First-principles data

PET-MAD-S 1.6 (machine-learned potential) gives ordered Sn1.5Ge1.5C (R3m, no. 160) a formation energy of 0.69 eV per atom.

DFT-PBE predicts that Zn replacing Na (Zn_Na) in NaScO2 (R-3m, no. 166) ((0001)-oriented, in-plane biaxial strain of +4.5%, 1 of 7 sites doped) (remark: doubtful: it includes the strain energy of another functional's geometry) has a substitution energy E_sub of 3.21 eV.

rev-vdW-DF2 predicts that a two-dimensional structure of SnBiSbTe4 (P2_1/m, no. 11) (1 monolayer) has a formation energy of -0.16 eV per atom.

DFT (LDA) predicts that the (100) face of ordered Ga0.6Al0.4As (Imm2, no. 44) (4.1 Å thick) (remark: doubtful: it includes the strain energy of another functional's geometry) has a surface energy of 0.72 J/m².

HSE06@PBE predicts that the neutral Te vacancy (V_Te) (next to 3 Bi and 3 Sb) in BiSbSeTe2 (P1, no. 1) (supercell size: 30 atoms) has a theoretical widest DOS gap near the Fermi level EF of 0.492 eV and a theoretical electronic gap between occupied and empty levels of 0.492 eV.

rSCAN predicts that the (11-20) face of NiAuSn2 (P-3m1, no. 164) (8.3 Å thick) has a DOS within ~0.2 eV of EF of 0.684 states/eV per atom.

DFT-PBE gives Co replacing Ni (Co_Ni) in CuAl2-type Ta2Ni (substituted fraction x = 1/8) a DOS within ~0.4 eV of EF of 0.908 states/eV per atom.

DFT (LDA) predicts that the neutral Ti vacancy (V_Ti) in TiZrCN (R3m, no. 160) (28-atom host supercell, chemical potentials taken from the elemental phases) (remark: doubtful: it includes the strain energy of another functional's geometry) has a formation energy of 6.55 eV.

DFT-PBEsol predicts that neutral antisite Si on the Ni sublattice (Si_Ni) in CoNiGeSi (Pmn2_1, no. 31) (supercell size: 32 atoms) has an average outward displacement of the defect's nearest neighbors of 0.027 Å and a largest displacement of a host atom of 0.250 Å.

DFT (r2SCAN) gives Ga replacing Al (Ga_Al) (next to 8 Al and 4 Cu) in CuAl3 (C2/m, no. 12) (substituted fraction x = 1/27) a DOS within ~0.4 eV of EF of 0.318 states/eV per atom.

DFT-PBE predicts that the neutral Pd vacancy (V_Pd) (4-fold site) in SrPd2As2 (P4/nmm, no. 129) (supercell size: 30 atoms) has a DOS within ~0.4 eV of EF of 0.501 states/eV per atom.

vdW-DF-cx predicts that the (100) surface of AuPS4 (I-4) (9.8 Å film) (remark: doubtful: it includes the strain energy of another functional's geometry) has a surface energy of -0.09 J/m².

DFT-PBEsol gives CSi5 (P3m1) a DOS within ~0.4 eV of EF of 0.137 states/eV per atom.

PET-MAD-S 1.6+D3(BJ) (machine-learned potential) gives a two-dimensional structure of Sb2S3 (R-3m, no. 166) (1 monolayer) an energy of cleavage of 0.36 J/m².

PET-OMat-S+D3(BJ) (machine-learned potential) gives HfS3 (P2_1/m, no. 11) a volume per atom of 19.8 A^3/atom.

DFT-PBEsol predicts that Ge2NbTiO8 (C222, no. 21) has a largest atomic spin magnetic moment of 0.236 μB.